Simulation summary

Formula; Case; Theory; Remark; Shortest pseudocubic lattice constant [Å]; Middle pseudocubic lattice constant [Å]; Longest pseudocubic lattice constant [Å]; Formula unit volume V_fu [Å³]; Maximum atomic displacement from ideal positions [Å]
perovskite-type CaHfO3; fully relaxed, space group Pnma; r²SCAN+rVV10; not checked against measurements; 3.971; 3.980; 3.980; 62.87; 0.62
CaO in the B1 (NaCl) phase; stress-free, space group Fm-3m; r²SCAN+rVV10; not checked against measurements; 4.777; 4.777; 4.777; 27.25; 0.00